First-principles data

| crystal | symmetry | case | functional | work function [eV] |
|---|---|---|---|---|
| InSn | C2/m, monoclinic | (010) surface plane, 8.5 Å thick film | WC | 3.8 |
| Au₃In | - | (100)-oriented film, approximately 7 Å thick, with Cd on the outermost Au sites | PBEsol | 4.2 |
| MgIn₅ | - | (101̄0)-oriented film, approximately 10 Å in thickness, {11-20}-oriented in the parent hexagonal frame, cadmium in place of the outermost indium | PBE | 3.8 |
| Pd₆GeSi₂ | P6̄2m, hexagonal | (101̄0) surface plane, 22.7 Å thick film | r2SCAN | 4.7 |